Crystal  Symmetry  Case  Functional  Remark  Result
(101)-oriented alpha-cristobalite SiO₂ with 4.9 Q3 Si-OH surface sites per nm²  -  band of the Mo-O stretch of O bonded to Mo and Si (mixed with the Si-O stretch of O bonded to Mo and Si; one mode per cell) at the reacting site before the step O-MoCl4* + AlMe3 → O-MoMeCl3* + AlMe2Cl (earlier: MoCl5 binds at O-H and loses Cl as HCl), cell area 1.6 nm²  rev-vdW-DF2  such values missed their lab check in r2SCAN+rVV10  harmonic wavenumber 921 cm-1
Tc–Re pair (neutral atoms, isolated)  -  lowest state found, head-on (180° c.m. scattering), c.m. energies  scalar-relativistic r2SCAN  not checked against measurements  distance of closest approach (at 300 eV) 0.943 Å; distance of closest approach (at 1000 eV) 0.717 Å; distance of closest approach (at 3000 eV) 0.528 Å
a shorted capacitor of wurtzite Al0.67Sc0.33N (0001) on Mo(110) and under W(110)  -  8 cation planes thick, ordered alloy with zigzag chains of the rarer cation, bcc Mo and bcc W strained to fit the film, abrupt single-domain model, polarized away from the top interface, at the interface that the polarization points toward  r2SCAN+rVV10  not checked against measurements  areal density of contacts from the film's Al to the electrode's Mo 19.3 per nm²; shortest length of contacts from the film's Al to the electrode's Mo 2.74 Å; mean length of contacts from the film's Al to the electrode's Mo 2.99 Å; areal density of contacts from the film's Sc to the electrode's Mo 15.7 per nm²; shortest length of contacts from the film's Sc to the electrode's Mo 2.76 Å; mean length of contacts from the film's Sc to the electrode's Mo 3.43 Å
cleavage of SiH₄* into SiH₃* + H* on a CoSi₂(111) slab terminated by Si and pre-covered by 1.3 diisopropylacetamidinate per nm²  -  1.49 nm² cell, iPr-amd: N,N'-diisopropylacetamidinate  RPBE//rev-vdW-DF2  -  reverse activation barrier from the separately adsorbed products 1.78 eV; energy of the transition state relative to the gas-phase reactant 1.48 eV
O adatom on Ag(110)  -  -  r2SCAN+rVV10  -  distance to the nearest Ag atom (at the easiest hop's saddle) 2.18 Å; height above the clean surface's outermost atom (at the easiest hop's saddle) 0.53 Å; Bader charge (at the easiest hop's saddle) -0.98 e; magnitude of its Hirshfeld spin moment (at the easiest hop's saddle) 0.00 μB
zinc-blende-type GaN alloyed with Be and Zr at cation fractions of 8.33% and 8.33%, respectively  -  relaxed lattice parameters and positions (zero stress), one Ga₄₀Be₄Zr₄N₄₈ SQS, no configurational averaging  r²SCAN  not checked against measurements  lattice constant a 4.501 Å
a-Ga-Zn-O (cation ratio Ga:Zn = 1:5)  -  O atom (bonded to 1 Ga and 3 Zn; 3.09 Å from the defect) at an O vacancy (charge 0; the missing O was bonded to 1 Ga and 3 Zn; nearest metals Ga at 1.5 Å, Zn at 1.6 Å, Zn at 2.7 Å, Zn at 2.8 Å and Zn at 3.1 Å)  r²SCAN  such values missed their lab check; a learned potential made the glass  quadrupole coupling C_Q of ¹⁷O -2.48 MHz; field-gradient asymmetry η 0.84
free-standing single-layer hexagonal BN  -  one impact of a neutral 25 eV Ar atom, incident along the normal, aimed at a point 0.1 Å from the middle of the widest gap between the top atoms, on a line that passes 1.35 Å from N at the top and 1.38 Å from B at the top, slab at 0 K, depths below the host's highest atom, negative above it  r2SCAN molecular dynamics  one trajectory, not a mean  distance from the projectile to its nearest atom (at 75.9 fs) 3.29 Å; distance from the projectile to its nearest atom (at 100.5 fs) 3.43 Å
amorphous In-Ga-Zn oxide (In:Ga:Zn = 3:1:2)  -  Ga atom (bonded to 4 O; 3.81 Å from the defect) at interstitial H (charge +1; as a hydroxyl; nearest metals Zn at 2.3 Å, Zn at 2.5 Å, Zn at 2.8 Å, Ga at 3.1 Å and Zn at 3.1 Å)  r²SCAN  such values missed their lab check; a learned potential made the glass  quadrupole coupling C_Q of ⁷¹Ga 10.8 MHz; field-gradient asymmetry η 0.84
NiF₂(110) slab  -  reaction Ni(py)* + 2 F* → Ni vacancy + NiF2(py)(g) (py = pyridine) at a top Ni atom (originally bonded to 5 F), 1.20 nm² surface cell  r2SCAN+rVV10  not checked against measurements  desorption energy of the etch product 6.11 eV
(2,4-dimethylpentadienyl)(ethylcyclopentadienyl)ruthenium adsorbed on bare α-MoO3(010)  -  molecular adsorbate, areal density 0.77 nm⁻²  r2SCAN+rVV10  the gap nearly closes, so it's sensitive to the cell and method  deformation energy of the surface 0.11 eV; deformation energy of the adsorbate 0.30 eV; interaction energy of the deformed adsorbate and surface -1.52 eV; nonlocal dispersion term of the adsorption energy -0.51 eV
perovskite NaTaO3  -  (110) film at -2% biaxial strain, space group Pnma, pseudocubic axes a ≤ b, single domain at 0 K and fixed strain  GGA-PBEsol  the same calculation in r2SCAN+rVV10 missed its lab check; the soft mode is very sensitive to the pseudopotentials  mean static permittivity 135; static permittivity normal to the film 226; static permittivity along a 171; static permittivity along b 171; static permittivity along c 63.0
dissociation of adsorbed CH₃CH₂I into adsorbed C₂H₅ and I on CH₂CHCH₂-precovered Ru(0001) (2.9 CH₂CHCH₂ per nm²)  -  surface cell area 1.02 nm²  r2SCAN+rVV10//rev-vdW-DF2  the same calculation in rev-vdW-DF2 missed its lab check on clean surfaces' barriers; the program warned about an electronic state; any barrier to entering the layer is left out  energy of the transition state relative to the gas-phase reactant -1.25 eV
cuprite cuprous oxide  -  Cl-H pair (Cl_O–Hᵢ), charge 0, C1 symmetry, local vibrational mode: the 3rd highest of 3  r²SCAN  the structure may be metastable in r2SCAN; may depend on the cell's size and k-points  harmonic wavenumber 947 cm-1
cubic ordered Mg₀.₇₅Cd₀.₂₅Te  P-43m  Re dopant on a Cd site (ReCd), atomically ordered alloy  r2SCAN+rVV10 with HSE06 band edges  spin-orbit coupling matters here, and is left out; less sure for a partly filled d or f shell; a charge may not be stable; an unsure finite-size correction; the host's gap may be too narrow  transition level above valence band (+3/+2) 0.07 eV; transition level below conduction band (+3/+2) 2.68 eV
hydroxylated MgO(111), with 13.1 bridging OH per nm²  -  reaction O-H* + Ti(NMe2)4 → O-Ti(NMe2)3* + HNMe2 (first ligand exchange), 0.91 nm² supercell  transition-state theory on HSE06-D3(BJ)//r2SCAN+rVV10  r2SCAN+rVV10 missed its lab check on barriers; a higher saddle may lie on the way; crowded by its periodic images  log10 of the rate constant of crossing the barrier in s⁻¹ (from the adsorbed state, 100 °C) 2.3; log10 of the rate constant of crossing the barrier in s⁻¹ (from the adsorbed state, 200 °C) 4.5; log10 of the rate constant of crossing the barrier in s⁻¹ (from the adsorbed state, 300 °C) 6.0; log10 of the rate constant of crossing the barrier in s⁻¹ (from the adsorbed state, 400 °C) 7.0